DFT results

melt-quenched amorphous InGaZnO₄ (quench rate 270 K/ps), O atom (bonded to 1 In and 2 Ga at 1.80 to 2.24 Å), no defects, quench #2 / HSE06 on r2SCAN geometries (remark: such values missed their lab check; a learned potential made the glass) / quadrupole coupling C_Q of ¹⁷O 5.42 MHz